Calculations on a Ga atom (bonded to 4 O; 3.83 Å from the defect) at interstitial H (charge +1; as a hydroxyl; nearest metals Zn at 2.5 Å, Ga at 2.5 Å, Ga at 2.6 Å, Zn at 2.6 Å and Ga at 2.7 Å) in amorphous In-Ga-Zn oxide (In:Ga:Zn = 1:4:1) with HSE06 on r²SCAN geometries (remark: such values missed their lab check; a learned potential made the glass) yield a quadrupole coupling C_Q of ⁷¹Ga of 20.0 MHz.

With RPBE ΔSCF on r²SCAN+rVV10 geometries, we obtain for an N atom (in C2H6N; bonded to 2 C, and to 2 Mo of the surface) of reacted Ta(NMe2)5 (split into C8H24N4Ta (on Mo and O) and C2H6N (on Mo)) on Mo(110) surface with a 1/2 ML (2×1) oxygen overlayer in threefold sites (θ = 0.89 nm⁻²) (remark: not checked against measurements; other products may be lower) a core-level N 1s binding-energy shift (relative to N bonded to 2 C and Ta in gaseous Ta(NMe2)5, a mean over 5 such atoms, after adding the adsorbate-free surface's work function) of 0.48 eV.

Calculations on the reaction Al(iPr-amd)(CH3)2* → Al(CH3)2* + iPr-amd* on Al-terminated θ-CuAl2(001) (iPr-amd: N,N'-diisopropylacetamidinate) with harmonic transition-state theory on rev-vdW-DF2 (remark: this method missed its lab check on barriers) yield a log10 of the reaction probability per collision from the gas (300 °C) of -1.9.

Calculations on interfacial W in the Cu(111)/N-TiN(111) coincidence interface (N-terminated TiN) (most stable solute position, Γ = 1/0.66 atoms/nm², 4:3 interface supercell, twisted by 30°, TiN lattice strained -2.4% and -2.4%) with r²SCAN (remark: an idealized interface, with no sites tried inside the TiN; the two sides sheared, so it depends on the coverage) yield a shortest W-N distance from the solute of 1.97 Å, a shortest W-Cu distance from the solute of 2.57 Å, a Bader charge of the W solute of 1.50 e, a Hirshfeld magnetic moment of the W solute of 0.00 μB and a Voronoi volume of the W solute of 10.9 Å³.

Calculations on the reaction Si-O + H2 → Si-H + H-O of one molecule with one Si-O bond in amorphous Al2SiO5 (lowest found in a search over such bonds) with PBE0-D3(BJ) on r²SCAN+rVV10 geometries (remark: the same calculation in r2SCAN+rVV10 missed its lab check on reaction energies; a learned potential made the glass; the search is unsure in glasses with a metal) yield a reaction energy (from the free gas and the empty glass, negative if favourable) of 0.31 eV.

With r²SCAN+rVV10, we obtain for a free-standing (201) film of 8 cation layers cut from antipolar orthorhombic (Pbca) Hf0.5Zr0.5O2 (indexed on a 10.0 × 5.2 × 5.1 Å cell, Hf and Zr in alternate planes, with 3 H2O taken up on each face per 75 Å² cell) (remark: not checked against measurements; sensitive to the arrangement of H) a mean bond length in cation layer 1 (counted from the face with the higher vacuum level) of 2.084 Å, a mean bond length in cation layer 2 (counted from the face with the higher vacuum level) of 2.142 Å, a mean bond length in cation layer 3 (counted from the face with the higher vacuum level) of 2.140 Å, a mean bond length in cation layer 4 (counted from the face with the higher vacuum level) of 2.141 Å, a mean bond length in cation layer 5 (counted from the face with the higher vacuum level) of 2.141 Å and a mean bond length in cation layer 6 (counted from the face with the higher vacuum level) of 2.141 Å.

Calculations on In substituting for P near the interface between Al$_{2}$O$_{3}$ and In-terminated InP(001) (4.7 Å into the InP from interface 2, the lower cation-terminated (001) face of InP against Al2O3, at a site bonded to 4 In) with HSE06 (remark: one site in one model; includes a wider rearrangement of the stack; not converged with the cell's size; this method missed its lab check; includes rebonding) yield a vertical level above valence band of InP (charge +4 to +3) of 0.78 eV, a relaxation energy after the vertical transition (charge +4 to +3) of 0.49 eV, a vertical level above valence band of InP (charge +3 to +4) of -0.14 eV, a relaxation energy after the vertical transition (charge +3 to +4) of 0.43 eV and a mass-weighted displacement ΔQ between the charge states (+4/+3) of 6.0 amu^½ Å.

Calculations on a freestanding ZrO$_{2}$ membrane with (100) faces and 6 cation layers, derived from the polar oIII polymorph (Pca2_1) (P ∥ c, bare 1×2 slab cell, 1 Nb-for-Zr and 1 N-for-O substitutions per 51 Å², dopants in the cation layer just below the surface) with r²SCAN+rVV10 (remark: not checked against measurements) yield a mean change on doping in the bond vectors of cation layer 1 (counted from the face near the dopants) of 0.12 Å, a mean change on doping in the bond vectors of cation layer 2 (counted from the face near the dopants) of 0.14 Å, a mean change on doping in the bond vectors of cation layer 3 (counted from the face near the dopants) of 0.06 Å, a mean change on doping in the bond vectors of cation layer 4 (counted from the face near the dopants) of 0.02 Å, a mean change on doping in the bond vectors of cation layer 5 (counted from the face near the dopants) of 0.01 Å and a mean change on doping in the bond vectors of cation layer 6 (counted from the face near the dopants) of 0.01 Å.

Calculations on Os on Ga's site in zinc-blende GaAs in F-43m (net spin 1 μB at charge 0 and 2 μB at charge -1) with HISS (remark: the spin is unsure; such values missed their lab check) yield a relaxation energy (charge 0, from the geometry of charge -1) of 0.17 eV, a Huang Rhys factor (charge 0, from the geometry of charge -1) of 12, an effective phonon energy (charge 0, along the 0/-1 configuration coordinate) of 14 meV, a relaxation energy (charge -1, from the geometry of charge 0) of 0.16 eV, a Huang Rhys factor (charge -1, from the geometry of charge 0) of 11 and an effective phonon energy (charge -1, along the 0/-1 configuration coordinate) of 14 meV.

With r²SCAN on r²SCAN+rVV10 geometries, we obtain for an O atom (in OH; bonded to H, and to 3 Co of the surface) of the adsorbed product of the step H2O → OH* + H* (H2O dissociates at a bond to H) on clean Co(0001) surface (θ = 1.19 nm⁻²) (remark: the product may have lower forms) a Bader charge of O (ground state) of -1.26 e, a Bader charge of O (with the core hole, counting its charge) of -1.03 e and an adsorbate's gain of Bader electrons with the core hole (which overstates the charge transfer) of 0.45.

Calculations on a Ga atom (with a share of the trapped electrons; neighbours O at 1.87, 1.88 and 1.92 Å; nearest metal Ga at 2.39 Å; 1.69 Å from the defect) at an O vacancy (charge 0; the missing O was bonded to 2 Ga and 1 Zn; nearest metals Ga at 1.7 Å, Ga at 1.7 Å, Zn at 2.8 Å, Ga at 3.2 Å and Ga at 3.3 Å) in amorphous In-Ga-Zn oxide (In:Ga:Zn = 1:3:2) with r²SCAN (remark: a learned potential made the glass) yield a gain of s electrons in the atom's sphere (relative to the same atom without the defect) of 0.10.

With r²SCAN, we obtain for an O atom (bonded to 3 Ga; 2.96 Å from the defect) at an O vacancy holding one H (charge -1; as H on metal; the missing O was bonded to 1 In and 2 Ga; nearest metals Ga at 1.6 Å, In at 1.7 Å, Ga at 2.2 Å, Ga at 3.3 Å and In at 3.4 Å) in In-Ga-O in the amorphous phase (In:Ga at. ratio 1:5) (remark: not checked against measurements; a learned potential made the glass; metals trap two of the electrons, and in HSE06 such forms are almost never as stable as charge +1; includes a lasting rearrangement of the glass; without the cell's charged background, about 0.2 eV higher per unit of positive charge; with the core hole its sign may differ) an initial-state O 1s binding-energy shift (relative to its element's mean in the defect-free film) of 0.42 eV and an initial-state O 1s binding-energy shift (relative to the same atom without the defect) of 0.26 eV.

Calculations on an ordered monolayer of the carboxylic acid C3H6O2 (R-COOH → RCOO* + ½ H2, R = ethyl) on clean (110) facet of NiAl (surface density 4.33 molecules per nm², 1 in each cell) with rev-vdW-DF2 (remark: this kind of calculation missed its lab check; such changes were mostly too negative) yield a change in work function on coating of -1.91 eV.

Calculations on an ordered monolayer of the carboxylic acid C7H5F9O2 (R-COOH → RCOO* + ½ H2, R = 1H,1H,2H,2H-perfluorohexyl) on bare Cu(100) surface (surface density 2.25 molecules per nm², 1 in each cell) with r²SCAN+rVV10 on rev-vdW-DF2 geometries (remark: this kind of calculation missed its lab check; such changes were mostly too negative) yield a change in work function on coating of -0.03 eV.

Calculations on gaseous Zn(OH)(dmap) (name: (1-dimethylamino-2-propoxo)(hydroxo)zinc) with binary-encounter-Bethe (BEB) theory on G0W0 levels//ωB97X-D3(BJ) (remark: not checked against measurements) yield an electron energy at the peak of the ionization cross section of 86 eV.

Calculations on AlSb (F-43m) at a substitutional Se doping level of 2.7×10²⁰ cm⁻³ (Sb-site dopant fraction x = 1.56%) (r2SCAN+rVV10-optimized lattice of the undoped material, ordered uncharged dopants) with r²SCAN (remark: not checked against measurements) yield a mean linear lattice strain if the cell were freed of -0.089 %, a linear lattice strain per dopant density of -3.32 Å³ and a theoretical change in the band gap from the dopants' lattice strain alone of -0.004 eV.